1. CuZnSn$_2$O$_6$ (space group R3, No. 146): PBEsol volume per atom 11 Å^3/atom
2. ordered MoS$_{0.5}$Te$_{1.5}$ (space group P3m1, No. 156): rSCAN (remark: doubtful: it includes the strain energy of another functional's geometry) formation enthalpy -0.4 eV per atom
3. ScCo4Si (space group P-6m2), +2.4% biaxial strain in the (0001) plane, other dimensions held: PBE average DOS within approximately ±0.2 eV of the Fermi level 1.159 states/eV per atom, spin polarization near the Fermi level -61.60 %, largest local magnetic moment (spin contribution) 1.521 μB, average in-plane normal stress (+ tensile, − compressive) 7.646 GPa
4. AlP2 (space group P6/mmm): r2SCAN ⟨v$_F$⟩ 11.89 10⁵ m/s
5. GeSi5N8 (space group Pm), -2.4% biaxial strain in the (010) plane: LDA average in-plane normal stress (+ tensile, − compressive) -13.39 GPa
6. Ti$_4$MoN$_5$ (space group C2/m, No. 12), -3% biaxial strain in the (001) plane, other dimensions held: LDA average DOS within approximately ±0.2 eV of the Fermi level 0.355 states/eV per atom
7. magnesium dichloride (MgCl$_2$), ultrathin sheet: HSE06@PBE calculated E$_g$^dir 7.485 eV
8. SnBiSbTe$_4$, ultrathin sheet: LDA (VWN) calculated band-gap energy 0.6 eV